First-principles data

HISS+SOC run on ordered LaP0.8As0.2 [Immm, #71], (100) surface, 8.5 Å film finished: calculated band-gap energy = 0.78 eV
vdW-DF-C09 run on Br1 H8 I1 Sb2 [P4mm, #99] finished: calculated band-gap energy = 2.88 eV
HSE06+D3 run on H2 O6 P2 Zr1 [P-3, #147] finished: calculated band-gap energy = 6.18 eV
optPBE-vdW run on V-Pd-Cu compound VPd6Cu5 [Cmmm, #65], (010) surface, 17.5 Å film finished: calculated band-gap energy = 0.00 eV